First-principles data

Calculations on tetragonal LaNi₂SnSb [P4/nmm, #129] with DFT (r2SCAN) yield an absorption of a small sphere in water (400 to 700 nm) of 17 μm²/μm³ and an absorption of a small sphere in water (700 to 1350 nm) of 9.0 μm²/μm³. Calculations on hexagonal Pr₂Zn₆Ge₃ [P6̄2m, #189] with DFT (r2SCAN) yield an absorption of a small sphere in water (400 to 700 nm) of 8.4 μm²/μm³ and an absorption of a small sphere in water (700 to 1350 nm) of 2.2 μm²/μm³. With DFT (r2SCAN), we obtain for tetragonal Ca₃LaMg₄ [P4/mmm, #123] an absorption of a small sphere in water (400 to 700 nm) of 30 μm²/μm³ and an absorption of a small sphere in water (700 to 1350 nm) of 6.9 μm²/μm³. Calculations on monoclinic PtAu₂Sn₄ [C2/m, #12] with DFT (r2SCAN) yield an absorption of a small sphere in water (400 to 700 nm) of 12 μm²/μm³ and an absorption of a small sphere in water (700 to 1350 nm) of 3.4 μm²/μm³. Calculations on trigonal MnCo₂ [P3̄m1, #164] with DFT (r2SCAN) yield an absorption of a small sphere in water (400 to 700 nm) of 16 μm²/μm³ and an absorption of a small sphere in water (700 to 1350 nm) of 5.3 μm²/μm³. With DFT (r2SCAN), we obtain for Ir2In3 [P-3m1] an absorption of a small sphere in water (400 to 700 nm) of 23 μm²/μm³ and an absorption of a small sphere in water (700 to 1350 nm) of 7.0 μm²/μm³. Calculations on monoclinic Y₆RhP₂Se₃ [C2/m, #12] with DFT (r2SCAN) yield an absorption of a small sphere in water (400 to 700 nm) of 14 μm²/μm³ and an absorption of a small sphere in water (700 to 1350 nm) of 15 μm²/μm³. With DFT (r2SCAN), we obtain for tetragonal Ti₂CrNi₉ [P4/mmm, #123] an absorption of a small sphere in water (400 to 700 nm) of 7.7 μm²/μm³ and an absorption of a small sphere in water (700 to 1350 nm) of 2.4 μm²/μm³.